Computed values

Q: What does DFT (r2SCAN) give for Ag₂CoSnS₄ (I-4) (-1% (001) biaxial strain)?
A: The total magnetic moment per atom is 0.00 Bohr magnetons per atom.

Q: What does hybrid DFT (HSE06) give for Cu₂MnHfS₄ (I-42m)?
A: The total magnetic moment per atom is 0.00 Bohr magnetons per atom.

Task: estimate the revPBE0 result for NiGe2F6 (C2/m).
Answer: total magnetic moment per atom 0.22 Bohr magnetons per atom

Task: estimate the rMS-RPBEl result for Pt₇Co (I4/mmm) (remark: not the ground state).
Answer: total magnetic moment per atom 0.00 Bohr magnetons per atom

Q: What does hybrid DFT (HSE06) give for CdMnTe₂ (Cm) (+2% (001) biaxial strain)?
A: The total magnetic moment per atom is 0.00 Bohr magnetons per atom.

Q: What does rev-vdW-DF2 give for manganese ditelluride (MnTe₂) (Cmce)?
A: The total magnetic moment per atom is 0.91 Bohr magnetons per atom.

Task: estimate the PBEsol+SOC result for MgLa₂VO₆ (R-3).
Answer: total magnetic moment per atom 0.10 Bohr magnetons per atom

Task: estimate the DFT-PBEsol result for Mn₂AgAl₃ (P4/mmm) (-4.5% [001] uniaxial strain).
Answer: total magnetic moment per atom 0.62 Bohr magnetons per atom

Q: What does rVV10 give for V₃TeSe₅ (Cm) (constrained to the Ta₃TeSe₅ lattice)?
A: The total magnetic moment per atom is 0.36 Bohr magnetons per atom.

Q: What does hybrid DFT (HSE06) give for MnFeSn (Pnma)?
A: The total magnetic moment per atom is 2.28 Bohr magnetons per atom.

Task: estimate the r²SCAN+rVV10 result for MnAu₅Ag₂ (I4/mmm).
Answer: total magnetic moment per atom 0.57 Bohr magnetons per atom

Q: What does SOGGA11 give for Mn₂Li₃Au₃ (Pmmm) (remark: not the ground state; doubtful: it relaxed to a cell whose proportions differ from the given one's by over 8%)?
A: The total magnetic moment per atom is 1.03 Bohr magnetons per atom.